Simulation summary

When a (11-20) slab of PtAuAg2 (#187) (8.4 Å slab) is calculated with MACE-MPA-0 (machine-learned potential), the surface energy σ is 1.1 J m-2. When a (110) slab of AuZn2Ga (#123) (9.8 Å slab) is calculated with DFT-r2SCAN, the surface energy σ is 0.5 J m-2. We ran DFT-PBEsol on a (0001) slab of TaSn2 (#181) (7.4 Å slab) and found that its surface energy σ is 1.5 J m-2. We ran vdW-DF on a (100) slab of SrPdAgAs2 (#129) (8.8 Å slab) (remark: doubtful: it includes the strain energy of another functional's geometry) and found that its surface energy σ is 0.8 J m-2. We ran BLYP on the (11-20) surface of KCuTe (P63/mmc) (11.0 Å film) (remark: doubtful: it includes the strain energy of another functional's geometry) and found that its surface energy σ is 0.2 J m-2. When a (001) slab of AgFeO2 (#15) (5.0 Å slab) is calculated with DFT-r2SCAN (remark: doubtful: it includes the strain energy of another functional's geometry), the surface energy σ is 0.2 J m-2. We ran DFT-r2SCAN on the (110) surface of Ba3Mg4La (P4/mmm) (8.8 Å film) and found that its surface energy σ is 0.5 J m-2. We ran rMS-RPBEl on a (100) slab of La2Al2Ge (#63) (6.1 Å slab) (remark: doubtful: it includes the strain energy of another functional's geometry) and found that its surface energy σ is 1.0 J m-2. When the (110) surface of K2Pd3Se4 (Fmmm) (10.9 Å film) is calculated with HISS (remark: doubtful: it includes the strain energy of another functional's geometry), the surface energy σ is 0.9 J m-2. We ran HSEsol on a (11-20) slab of La2SbSe (#166) (8.9 Å slab) (remark: doubtful: it includes the strain energy of another functional's geometry) and found that its surface energy σ is 1.0 J m-2. We ran PET-OMat-S (machine-learned potential) on a (100) slab of NbSe4 (#124) (5.9 Å slab) and found that its surface energy σ is 0.1 J m-2. We ran DFT-HSE06 on a (11-20) slab of YbAl2Si2 (#164) (8.3 Å slab) (remark: doubtful: it includes the strain energy of another functional's geometry) and found that its surface energy σ is 1.0 J m-2. When a (11-20) slab of ZnMoF6 (#148) (5.2 Å slab) is calculated with DFT-r2SCAN, the surface energy σ is 0.5 J m-2. When the (0001) surface of V3C2 (R-3c) (4.6 Å film) is calculated with PET-OMat-S (machine-learned potential), the surface energy σ is 3.0 J m-2. When the (10-10) surface of Ag5Al (P-62m) (12.8 Å film) is calculated with DFT-r2SCAN, the surface energy σ is 1.1 J m-2. We ran DFT-PBEsol on a (110) slab of Pt5Pd (#123) (3.9 Å slab) and found that its surface energy σ is 2.2 J m-2. We ran DFT-HSE06 on the (10-10) surface of Sc2Hf3N4 (P-3m1) (11.0 Å film) (remark: doubtful: it includes the strain energy of another functional's geometry) and found that its surface energy σ is 2.7 J m-2. When a (010) slab of ordered GaP0.2Sb0.8 (#44) (10.6 Å slab) is calculated with DFT-r2SCAN, the surface energy σ is 0.6 J m-2. We ran r2SCAN+rVV10 on a (100) slab of V2MoO6 (#136) (7.0 Å slab) (remark: doubtful: it includes the strain energy of another functional's geometry) and found that its surface energy σ is 0.9 J m-2. We ran DFT-r2SCAN on the (110) surface of FeIr2Ni8 (C2/m) (6.8 Å film) (remark: doubtful) and found that its surface energy σ is 2.7 J m-2. We ran DFT-PBEsol on the (11-20) surface of Ru3Pt2Ni (P3m1) (4.1 Å film) and found that its surface energy σ is 2.9 J m-2. We ran DFT-HSE06 on a (101) slab of Hf4AlP (#124) (4.1 Å slab) (remark: doubtful: it includes the strain energy of another functional's geometry) and found that its surface energy σ is 2.0 J m-2. We ran DFT-r2SCAN on the (10-10) surface of CaLa2Ag6 (P6/mmm) (7.1 Å film) and found that its surface energy σ is 1.0 J m-2. We ran MS0 on a (010) slab of BaZnO2 (#33) (11.0 Å slab) (remark: doubtful: it includes the strain energy of another functional's geometry) and found that its surface energy σ is 0.5 J m-2. We ran DFT-r2SCAN on a (010) slab of LaYPt2 (#38) (5.7 Å slab) and found that its surface energy σ is 1.3 J m-2. We ran EAM (force field) on the (11-20) surface of CoPt2Ni (R-3m) (12.0 Å film) and found that its surface energy σ is 2.6 J m-2. We ran DFT-HSE06 on the (100) surface of Sr2TeH2 (I4/mmm) (8.2 Å film) (remark: doubtful: it includes the strain energy of another functional's geometry) and found that its surface energy σ is 0.8 J m-2. When a (110) slab of Mg5Sn2 (#72) (13.1 Å slab) is calculated with DFT-PBEsol, the surface energy σ is 0.6 J m-2. When a (100) slab of RbAgO2 (#15) (6.5 Å slab) is calculated with DFT-r2SCAN, the surface energy σ is 0.3 J m-2. We ran DFT-HSE06 on a (11-20) slab of ordered Ga0.5Al0.5P (#166) (5.8 Å slab) and found that its surface energy σ is 1.0 J m-2. When the (10-10) surface of Zn3S2Se (P31m) (5.8 Å film) is calculated with r2SCAN+SOC (remark: doubtful: it includes the strain energy of another functional's geometry), the surface energy σ is 0.5 J m-2. When the (100) surface of Cd2HgS2Te (I-4m2) (8.6 Å film) is calculated with DFT (LDA) (remark: doubtful: it includes the strain energy of another functional's geometry), the surface energy σ is 0.4 J m-2.